Relaxed structures from a DFT study of C on O's site next to Ge on Si's site in SiO2 (P3221)

They can include metastable forms and reference structures, such as a clean host or a free molecule. Learned potentials proposed many of the starting structures, and made any amorphous part.

A periodic cell (CGeO95Si47, net moment 2 μB), relaxed in r2SCAN:
144
Lattice="-12.2978 4.2601 0 -2.4596 -12.7802 0 7.3787 4.2601 10.8319" pbc="T T T"
Si -6.042 -10.506 0.011
Si -8.523 -6.263 0.022
Ge -13.482 -6.079 0.077
O -4.574 -10.272 0.64
O -2.18 -6.011 0.623
O -9.551 -1.796 0.637
O -4.617 -1.793 0.636
O -11.993 2.487 0.634
O -7.047 2.469 0.622
O -7.065 -6.004 0.658
O -11.877 -5.803 0.693
O -9.507 -6.767 1.201
O -4.618 -6.754 1.167
O -12.017 -2.529 1.154
O -7.079 -2.508 1.158
O -2.158 -2.526 1.152
O -9.522 1.783 1.166
O -4.579 1.78 1.185
O -2.125 -10.908 1.431
Si -10.962 -6.478 1.841
Si -6.072 -6.52 1.823
Si -1.182 -6.54 1.782
Si -8.538 -2.272 1.802
Si -3.615 -2.284 1.806
Si -10.989 1.995 1.801
Si -6.054 1.99 1.803
Si -3.654 -10.726 1.892
O -11.578 -7.867 2.389
O -1.702 -7.932 2.417
O -11.498 0.6 2.432
O -6.572 0.602 2.439
O -6.599 -7.908 2.453
O -9.044 -3.655 2.458
O -4.134 -3.656 2.477
O -1.729 0.653 2.477
O -3.687 -9.593 3.046
O -6.002 -5.415 3.001
O -1.086 -5.423 2.952
O -3.555 -1.157 2.963
O -8.464 -1.143 2.959
O 1.355 -1.144 2.964
O -6.02 3.113 2.964
O -10.857 -5.449 3.084
Si -7.543 -8.525 3.611
Si -2.64 -8.499 3.608
Si -5.082 -4.257 3.642
Si -0.147 -4.276 3.59
Si -7.523 0 3.6
Si -2.645 -0.006 3.628
Si -10.01 4.279 3.58
Si -9.937 -4.26 3.66
O -8.488 -7.379 4.241
O -3.5 -7.28 4.201
O -1.074 -3.114 4.219
O -8.46 1.153 4.226
O -10.87 -3.112 4.295
O -6.032 -3.11 4.264
O -3.598 1.113 4.29
O 1.356 1.144 4.258
O -9.046 3.663 4.724
O -1.712 -9.134 4.77
O 0.777 -4.881 4.771
O -8.97 -4.847 4.814
O -4.171 -4.849 4.842
O -6.596 -0.607 4.778
O -1.686 -0.621 4.772
O -4.159 3.633 4.783
Si -8.518 -6.272 5.419
Si -3.6 -6.241 5.423
Si 1.316 -6.242 5.443
Si -6.078 -1.988 5.427
Si -1.138 -2.004 5.392
Si -8.534 2.283 5.381
Si -3.642 2.252 5.437
Si 1.284 2.266 5.415
O -7.045 -6.102 6.048
O 0.316 -1.755 6.04
O -7.075 2.535 6.024
O -2.157 -5.987 6.092
O -4.609 -1.772 6.058
O -9.542 -1.7 6.119
O -2.18 2.486 6.074
O 2.741 2.515 6.063
O -4.586 -6.885 6.532
O 0.303 -6.759 6.591
O -7.077 -2.458 6.609
O -2.129 -2.519 6.557
O 2.769 -2.478 6.553
O 0.285 1.749 6.576
O -4.641 1.763 6.61
O -7.083 6.033 6.574
Si -6.043 -6.664 7.178
Si -1.152 -6.517 7.241
Si -3.591 -2.309 7.195
Si 1.315 -2.25 7.211
Si -6.115 2.007 7.211
Si -1.171 1.974 7.228
Si 3.755 2.014 7.216
Si -8.532 -2.224 7.266
O -4.079 -3.744 7.76
O -6.678 0.624 7.819
O -4.146 4.749 7.813
O -1.687 -7.906 7.863
O 3.255 -7.886 7.88
O 0.789 -3.633 7.857
O -1.698 0.584 7.856
O 3.243 0.629 7.865
O -5.919 -5.58 8.363
O -1.064 -5.412 8.416
O -3.532 -1.225 8.398
O 1.379 -1.134 8.38
O -6.071 3.094 8.408
O -1.083 3.085 8.401
O 3.83 3.134 8.379
O 3.841 -5.406 8.475
Si -5.006 -4.383 8.923
Si 2.313 -8.516 9.034
Si -0.128 -4.254 9.037
Si -2.62 -0.045 9.027
Si 2.291 0.027 9.025
Si -7.603 0.106 9.04
Si -5.087 4.215 9.018
Si -0.153 4.243 9.028
C -6.099 -3.11 9.571
O 3.719 -2.984 9.576
O 1.335 1.176 9.629
O -5.982 5.401 9.642
O 1.384 -7.371 9.685
O -1.07 -3.122 9.689
O -3.567 1.098 9.657
O -1.104 5.375 9.67
O -4.075 -4.895 10.143
O 0.823 -4.862 10.194
O -1.674 -0.628 10.199
O 3.197 -0.537 10.242
O -4.152 3.602 10.182
O 5.706 3.63 10.19
O 0.789 3.659 10.205
O -6.69 -0.29 10.316
Si 3.726 -1.947 10.823
Si -3.63 2.217 10.823
Si 6.227 2.242 10.823
Si 1.298 2.261 10.827
Si -1.133 6.504 10.825

A periodic cell (CGeO95Si47, charge -1, net moment 1 μB), relaxed in r2SCAN:
144
Lattice="-12.2978 4.2601 0 -2.4596 -12.7802 0 7.3787 4.2601 10.8319" pbc="T T T"
Si -6.037 -10.511 0.019
Si -8.533 -6.271 0.023
O -4.574 -10.285 0.646
O -7.066 -6.013 0.647
O -2.173 -6.007 0.629
O -9.535 -1.793 0.629
O -4.613 -1.793 0.633
O -11.992 2.48 0.64
O -7.057 2.508 0.616
O -11.9 -5.805 0.676
O -2.151 -2.535 1.139
O -9.509 -6.758 1.21
O -4.614 -6.761 1.152
O -11.998 -2.504 1.151
O -7.072 -2.513 1.156
O -9.515 1.777 1.168
O -4.59 1.8 1.191
O -2.092 -10.951 1.388
Si -10.989 -6.462 1.813
Si -6.067 -6.523 1.808
Si -1.166 -6.538 1.779
Si -8.53 -2.271 1.801
Si -3.603 -2.287 1.795
Si -10.98 1.998 1.801
Si -6.069 2.02 1.794
Si -3.601 -10.751 1.859
O -11.564 -7.859 2.401
O -1.669 -7.924 2.427
O -11.489 0.606 2.443
O -6.591 0.629 2.42
O -6.595 -7.904 2.452
O -9.04 -3.65 2.458
O -4.115 -3.664 2.462
O -1.709 0.645 2.475
O -1.08 -5.414 2.946
O -3.643 -9.614 3.021
O -5.996 -5.411 2.98
O -3.542 -1.16 2.951
O -8.454 -1.139 2.952
O 1.365 -1.143 2.967
O -6.029 3.133 2.968
O -10.864 -5.441 3.07
Si -7.536 -8.517 3.615
Si -2.618 -8.509 3.593
Si -5.071 -4.258 3.625
Si -0.144 -4.273 3.594
Si -7.516 0.009 3.591
Si -2.632 -0.007 3.619
Si -10 4.284 3.579
Si -9.944 -4.261 3.654
O -3.491 -7.295 4.185
O -6.012 -3.1 4.228
O -1.078 -3.117 4.224
O -8.458 1.147 4.235
O -8.454 -7.368 4.272
O -10.874 -3.108 4.286
O -3.59 1.108 4.283
O 1.36 1.134 4.276
O -6.557 -0.593 4.741
O -9.036 3.66 4.724
O -1.701 -9.135 4.771
O -4.169 -4.863 4.823
O 0.771 -4.883 4.777
O -8.975 -4.846 4.808
O -1.695 -0.629 4.779
O -4.145 3.624 4.771
Si -8.504 -6.251 5.441
Si -3.609 -6.258 5.41
Si 1.319 -6.247 5.447
Si -6.084 -1.988 5.405
Si -1.164 -2.015 5.406
Si -3.638 2.244 5.432
Si -8.536 2.279 5.387
Si 1.289 2.267 5.42
O -7.083 2.519 6.046
O -7.046 -6.054 6.092
O -2.172 -5.996 6.091
O -4.627 -1.786 6.065
O 0.287 -1.758 6.061
O -9.554 -1.704 6.124
O -2.178 2.478 6.075
O 2.746 2.515 6.068
O -4.607 -6.912 6.494
O -7.131 -2.464 6.52
O 2.748 -2.475 6.544
O 0.285 -6.772 6.575
O -2.163 -2.541 6.555
O -4.641 1.759 6.601
O 0.29 1.765 6.588
O -7.082 6.043 6.583
Si -6.031 -6.652 7.204
Si -1.161 -6.523 7.235
Si -3.626 -2.336 7.215
Si 1.302 -2.254 7.216
Si -6.112 1.982 7.225
Si -1.17 1.982 7.236
Si 3.756 2.013 7.225
Si -8.528 -2.231 7.283
O 3.179 -7.889 7.838
O -4.105 -3.751 7.802
O -6.651 0.597 7.831
O -4.161 4.736 7.778
O -1.691 -7.912 7.862
O 0.78 -3.636 7.862
O -1.683 0.589 7.864
O 3.244 0.619 7.858
O -5.848 -5.652 8.428
O -1.061 -5.422 8.413
O 3.772 -5.347 8.425
O -3.53 -1.213 8.382
O 1.378 -1.139 8.385
O -6.06 3.076 8.417
O -1.093 3.098 8.406
O 3.812 3.117 8.402
Si 2.304 -8.518 9.032
Si -5.116 -4.3 8.988
Si -0.131 -4.265 9.041
Si -2.619 -0.049 9.023
Si 2.298 0.019 9.025
Si -5.075 4.211 9.003
Si -0.16 4.256 9.035
Si -7.584 0.066 9.057
C -6.356 -3.098 9.361
O 3.753 -2.984 9.566
O 1.345 1.172 9.629
O -5.971 5.393 9.636
O 1.368 -7.388 9.704
O -1.074 -3.135 9.696
O -3.553 1.106 9.652
O -1.092 5.397 9.677
O -4.118 -4.854 10.18
O 0.827 -4.869 10.194
O -1.669 -0.635 10.191
O 3.206 -0.545 10.239
O -4.126 3.611 10.165
O 5.693 3.617 10.183
O 0.785 3.654 10.203
O -6.698 -0.341 10.332
Ge -6.091 -1.964 10.766
Si 3.743 -1.959 10.813
Si -3.616 2.225 10.814
Si 6.236 2.24 10.811
Si 1.302 2.26 10.823
Si -1.152 6.549 10.816
